According to WC, SiGe (C2/c) (remark: doubtful: it includes the strain energy of another functional's geometry) has an energy difference ΔE with respect to the Pmma ordered configuration of -3.358 meV atom⁻¹.
According to PET-OMat-S (machine-learned potential), SnSi (I212121) has an energy difference ΔE with respect to the Pmma ordered configuration of -27.35 meV atom⁻¹.